{"compound": "BiIn2Pd8", "space_group": "Cmmm, No. 65", "system": "Sn on the In site, substitution level 1/6", "method": "DFT-PBEsol", "density of states within about 0.4 eV of the Fermi level [states/eV per atom]": 0.437}
{"compound": "Ga2Sc5Te", "space_group": "Fmmm, No. 69", "system": "Al on the Ga site, substitution level 1/8", "method": "DFT-r2SCAN", "substitution energy [eV]": 0.65}
{"compound": "InAlS3", "space_group": "C2/m", "system": "sheet, 2 layers", "method": "DFT (LDA)", "cleavage energy [J/m2]": 0.20}
{"compound": "Al3InAsSb3", "space_group": "Cm, No. 8", "system": "(010)-oriented surface, slab thickness = 4.3 Å", "method": "HSEsol", "theoretical smallest direct gap [eV]": 2.227}
{"compound": "Ni2TaTe2", "space_group": "Pnma, No. 62", "method": "r2SCAN+rVV10", "density of states within about 0.4 eV of the Fermi level [states/eV per atom]": 0.468}
{"compound": "Mo3W4", "space_group": "C2/m, No. 12", "system": "(001)-oriented surface, slab thickness = 10.4 Å", "method": "DFT-PBEsol", "density of states within about 0.2 eV of the Fermi level [states/eV per atom]": 0.856}
{"compound": "AlGa3Se3S", "space_group": "P3m1, No. 156", "method": "r2SCAN+D3(BJ)", "theoretical widest gap near the Fermi level [eV]": 1.417, "theoretical gap between filled and empty levels [eV]": 1.417}
{"compound": "Be2CaP2", "space_group": "P-3m1, No. 164", "system": "(10-11)-oriented surface, slab thickness = 8.7 Å", "method": "DFT-PBEsol", "ionization energy [eV]": 3.95}
{"compound": "α-boron", "method": "DFT-PBEsol", "theoretical widest gap near the Fermi level [eV]": 1.338, "theoretical gap between filled and empty levels [eV]": 1.338, "experiment": "B (β-rhombohedral, R-3m): band gap 1.5 eV (approximate)"}
{"compound": "Sn6InCuAu4", "space_group": "P1, No. 1", "system": "neutral missing Sn atom (next to 3 Au and 1 Cu), 24-atom supercell, elemental reference states", "method": "OFR2", "remark": "doubtful: it includes the strain energy of another functional's geometry", "formation energy [eV]": 0.53}
{"compound": "ZrS (zirconium monosulfide)", "system": "(100)-cut slab, thickness ~9 Å, Te replacing the outermost S atoms", "method": "DFT-PBEsol", "mean distance to the nearest neighbour [Å]": 2.581, "height between the outermost atoms [Å]": 8.523, "distance from a replaced site to the nearest atom of the rest of the film [Å]": 2.828}
{"compound": "Nb2Ti3C4", "space_group": "C2/m, No. 12", "system": "(001)-oriented surface, slab thickness = 13.1 Å", "method": "r2SCAN+SOC", "remark": "doubtful: it includes the strain energy of another functional's geometry", "surface energy [J/m2]": 2.50}
{"compound": "Zn2AuRu", "space_group": "P4/mmm, No. 123", "system": "neutral Au antisite on the Zn site, 32 atoms/cell", "method": "DFT-r2SCAN", "density of states within about 0.4 eV of the Fermi level [states/eV per atom]": 0.396}
{"compound": "willemite-II silicon nitride", "space_group": "I-43d, No. 220", "system": "neutral missing Si atom, 28-atom cell, N-rich growth conditions", "method": "DFT (LDA)", "formation energy [eV]": 7.60}
{"compound": "ordered YAs0.2Sb0.8", "space_group": "I4/mmm, No. 139", "system": "(100)-oriented surface, slab thickness = 4.3 Å", "method": "DFT-r2SCAN", "electron affinity [eV]": 3.58}
{"compound": "Co2NiSe4", "space_group": "I4_1/amd, No. 141", "system": "S on the Se site, substitution level 1/16", "method": "N12", "remark": "doubtful: it includes the strain energy of another functional's geometry", "substitution energy [eV]": -0.09}
{"compound": "Pd3NiY4Si2", "space_group": "Cm, No. 8", "method": "DFT-r2SCAN", "formation energy [eV/atom]": -0.86}
{"compound": "AgF2", "space_group": "I4/mcm", "system": "(101) surface, 8.6 Å film", "method": "DFT-PBEsol", "surface energy [J/m2]": 0.32}
{"compound": "NiCO5", "space_group": "P1, No. 1", "system": "2D sheet, number of layers: 2", "method": "LDA+U", "remark": "doubtful: the run may have ended in a false, metastable or unconverged electronic or spin state", "work function [eV]": 6.09}
{"compound": "Co3Fe2", "space_group": "P-6m2, No. 187", "system": "Ru on the Fe site (site 1 of 2), 25% Ru-doped", "method": "DFT-PBEsol", "remark": "doubtful", "lattice constant a [Å]": 2.496, "lattice constant c [Å]": 19.70, "mean distance from the doped site to its 12 nearest neighbours [Å]": 2.504, "change in volume per atom [%]": 4.428}
{"compound": "Hf2SSe3", "system": "sheet", "method": "TASK", "ionization energy [eV]": 6.19}
{"compound": "ZnLa2Ca", "space_group": "P4/mmm, No. 123", "system": "neutral interstitial La, 32 atoms/cell", "method": "TM", "density of states within about 0.4 eV of the Fermi level [states/eV per atom]": 1.197}
{"compound": "Ga2BP3", "space_group": "P3m1, No. 156", "system": "neutral missing B atom (site 1 of 2), 48 atoms/cell", "method": "DFT-PBEsol", "remark": "doubtful: the moment doesn't fit the electron count, so bands are partly filled on this k-mesh", "net spin moment of the cell [μB]": 0.560, "largest spin moment on one atom [μB]": 0.064}
{"compound": "Ti3B4", "space_group": "C2/m", "system": "Ag substituting for Ti (7-fold site), 1 in 15", "method": "DFT-PBEsol", "density of states within about 0.4 eV of the Fermi level [states/eV per atom]": 0.373}
{"compound": "La8Sb5Te", "space_group": "I-4, No. 82", "method": "DFT-r2SCAN", "lattice constant a [Å]": 9.703, "lattice constant c [Å]": 9.732}
{"compound": "Ga2Ti6O", "space_group": "Fm-3m, No. 225", "system": "(111)-oriented surface, slab thickness = 9.3 Å", "method": "DFT-HSE06", "theoretical band gap [eV]": 0.00}
{"compound": "Zn5Cd2S6Te", "space_group": "R3m, No. 160", "system": "neutral missing Cd atom (site 2 of 2), 42-atom supercell, elemental reference states", "method": "r2SCAN+D3(BJ)", "formation energy [eV]": 3.62}
{"compound": "Co2CaP2", "space_group": "P4/nmm, No. 129", "system": "(100)-oriented surface, slab thickness = 3.8 Å", "method": "BEEF-vdW", "work function [eV]": 3.88}
{"compound": "HfTiNi2Si2", "space_group": "Pmn21", "system": "(100) surface, 7.4 Å film", "method": "DFT-PBEsol", "work function [eV]": 4.43}
{"compound": "Zn2Cu4SiGeS8", "space_group": "C2, No. 5", "method": "DFT-PBEsol", "mean distance from Ge to its 4 nearest neighbours [Å]": 2.252, "mean distance from Si to its 4 nearest neighbours [Å]": 2.163}
{"compound": "Zn2Hg2MgTe5", "space_group": "R3m, No. 160", "system": "(11-20)-oriented surface, slab thickness = 4.5 Å", "method": "DFT-r2SCAN", "surface energy [J/m2]": 0.20}
{"compound": "Sn2ZnNa2S6", "space_group": "Fdd2, No. 43", "system": "Sb on the Sn site, substitution level 1/8", "method": "DFT-HSE06", "remark": "doubtful: it includes the strain energy of another functional's geometry", "substitution energy [eV]": 1.63}